[r2SCAN meta-GGA] EuNi2As2 (space group I4/mmm): ⟨ε2^inter⟩ (800–2500 nm) = 31
[r2SCAN meta-GGA] MgRu3B4 (space group Cmcm): ⟨ε2^inter⟩ (800–2500 nm) = 15
[r2SCAN meta-GGA] La2Ni4AuAs3 (space group P-4m2): ⟨ε2^inter⟩ (800–2500 nm) = 27
[r2SCAN meta-GGA] Y3Ir2PtIn2Sn (space group Amm2): ⟨ε2^inter⟩ (800–2500 nm) = 28
[r2SCAN meta-GGA] MgZr4InN2 (space group P-6m2): ⟨ε2^inter⟩ (800–2500 nm) = 35
[r2SCAN meta-GGA] Ti3NiGa2 (space group P4/mmm): ⟨ε2^inter⟩ (800–2500 nm) = 33
[r2SCAN meta-GGA] TaRh5In4 (space group P4/mmm): ⟨ε2^inter⟩ (800–2500 nm) = 30
[r2SCAN meta-GGA] La2Cu4ZnSi3 (space group P-4m2): ⟨ε2^inter⟩ (800–2500 nm) = 29